rev-vdW-DF2 gives the dissociation of adsorbed CF3CO into adsorbed CF2CO and F on Ir(211) (remark: this method missed its lab check) an activation barrier from the adsorbed reactant of 1.14 eV. rev-vdW-DF2 gives the dissociation of adsorbed CH2CHCHCH2 into adsorbed CH2CHCCH2 and H on Ru(10-15) (remark: this method missed its lab check) an activation barrier from the adsorbed reactant of 0.91 eV and an energy of the transition state relative to the gas-phase reactant of -2.26 eV.